At the PET-OMat-S (machine-learned potential) level, GeHf2N4 in Pm, No. 6 (remark: without LO-TO splitting) shows a highest optical phonon frequency at Γ of 859 1/cm.